Computed values

| compound | case | method | Si-Cl distance at the transition state (a bond that the reaction forms, shorter of two) [Å] | Si-Cl distance at the transition state (a bond that the reaction forms, longer of two) [Å] | Cl–Cl distance at the saddle point, bond broken by the reaction [Å] | Si–Si distance at the saddle point, bond broken by the reaction [Å] | ν_imag of the transition state (lower bound) [cm^-1] |
|---|---|---|---|---|---|---|---|
| H-terminated Si(100)-(2×1), one H per dimer atom | etch step (*Si)2(*SiH)SiH + Cl2(g) → (*Si)2SiHCl + *SiHCl (Cl2 breaking the Si-Si dimer bond), surface unit cell of 1.18 nm² | r2SCAN+rVV10 | 2.61 | 4.68 | 2.25 | 2.68 | 137 |